Calculated properties

Task: estimate the GGA-PBEsol result for rutile TiO2 (P42/mnm).
Answer: B_0 227 GPa
Experimentally, TiO2 (P42/mnm) has a bulk modulus of 215.5 GPa (rutile, adiabatic, ultrasonic).

Q: What does r²SCAN give for monoclinic Cu5Cr (Cm)?
A: The total magnetic moment per atom is 0.0 μ_B/atom.

Task: estimate the r²SCAN result for MgZnSe2 (P-6m2).
Answer: B_0 56 GPa

Q: What does SevenNet-0 (machine-learned potential) give for monoclinic CoHf2Si2 (C2/m)?
A: The isotropic shear modulus μ (Hill approximation) is 52.87 GPa, the modulus of elasticity (Hill average) is 143.6 GPa, the polycrystalline Poisson's ratio ν (Hill average) is 0.358, the aggregate compressional wave velocity V_P is 4.877 km s⁻¹, the polycrystalline transverse sound velocity is 2.293 km s⁻¹ and the elastic-constant Debye temperature T_D is 307.6 K.

Q: What does PBEsol+DMFT give for monoclinic RuMnBr6 (C2/m) (-2.4% biaxial strain in the (010) plane, other dimensions held)?
A: The largest screened d-shell local moment in the paramagnetic phase is 4.773 μ_B and the maximum instantaneous local moment of a d shell is 4.796 μ_B.

Task: estimate the SOGGA11 result for hexagonal In5C3As (P63mc).
Answer: N(E) within ~0.4 eV of E_F 0.143 states/eV per atom

Q: What does HSE give for CsIH6 (R-3m)?
A: The photon energy at which the absorption coefficient reaches 10 μm⁻¹ is 2.514 eV, the optical reflectivity at a wavelength of 589 nm is 20.83 %, the refractive index at a wavelength of 589 nm is 2.679, the extinction coefficient k at 589 nm is 0.000, the refractive index at a wavelength of 193 nm is 0.961 and the extinction coefficient k at 193 nm is 1.786.

Q: What does GGA-PBEsol give for monoclinic HfSi3O8 (C2/m)?
A: The formation enthalpy is -2.9 eV/atom.